Compound & Symmetry & Method & Bandwidth of hyperbolic dispersion [eV] & Absorptive part ε2 of the interband dielectric function averaged from 800 to 2500 nm \\
\hline
MnFe6Co & R-3m & r²SCAN & 0.00 & 34 \\
hexagonal Zr4C2BiSb & P-6m2, no. 187 & r²SCAN & 0.00 & 30 \\
tetragonal Mg5AgZn2 & I4/mcm, no. 140 & r²SCAN & 0.00 & 91 \\
orthorhombic Mg8CuAu2 & Immm, no. 71 & r²SCAN & 0.00 & 42 \\